Simulation summary

formula; space group; system; method; result
Co2Cu2Ni; P1; -; optPBE-vdW; "density of states within about 0.4 eV of the Fermi level 1.051 states/eV per atom; spin polarisation near the Fermi level -63.22 %; largest spin moment on one atom 1.558 μB"
Ti3CrCN; Amm2; parallel spins; DFT (LDA); "density of states within about 0.4 eV of the Fermi level 0.603 states/eV per atom; spin polarisation near the Fermi level -0.68 %; largest spin moment on one atom 0.205 μB"
HfTiZr2Ta4Ge4; P4mm; +1% strain applied along the [100] axis; DFT-r2SCAN; "density of states within about 0.4 eV of the Fermi level 0.489 states/eV per atom; energy relative to the unstrained cell 0.304 meV/atom; uniaxial stress, positive in tension 0.665 GPa"
low-temperature orthorhombic La2CuO4; -; -; LDA (VWN); density of states within about 0.4 eV of the Fermi level 0.157 states/eV per atom
Ta8Te3; R-3m; -; rev-vdW-DF2; density of states within about 0.4 eV of the Fermi level 0.995 states/eV per atom
Ti3IrCo2; P-3m1; +3% strain applied along the [1-100] axis; DFT-PBEsol; "density of states within about 0.4 eV of the Fermi level 1.023 states/eV per atom; spin polarisation near the Fermi level 9.28 %; largest spin moment on one atom 1.103 μB; energy relative to the unstrained cell 6.613 meV/atom; uniaxial stress, positive in tension 4.774 GPa"
SrAuIn; Pnma; -; DFT-PBEsol; density of states within about 0.4 eV of the Fermi level 0.498 states/eV per atom
V3Si; I-4; on the lattice of Nb3Si; DFT-PBEsol; density of states within about 0.4 eV of the Fermi level 1.235 states/eV per atom
Sn4WSe10; R3m; -; BEEF-vdW; density of states within about 0.4 eV of the Fermi level 0.296 states/eV per atom
La3Pd4Cd4; Immm; -; DFT-PBEsol; "density of states within about 0.4 eV of the Fermi level 0.579 states/eV per atom; shear modulus (Hill average) 20.39 GPa; Young's modulus (Hill average) 56.67 GPa; Poisson's ratio (Hill average) 0.390; longitudinal speed of sound in a polycrystal 3.596 km/s; transverse speed of sound in a polycrystal 1.527 km/s"
V11Fe; Immm; -; DFT-r2SCAN; density of states within about 0.4 eV of the Fermi level 1.314 states/eV per atom
VCo4Ga3; Cmcm; at 5 GPa; optPBE-vdW; "density of states within about 0.4 eV of the Fermi level 0.742 states/eV per atom; spin polarisation near the Fermi level 28.78 %; largest spin moment on one atom 0.515 μB"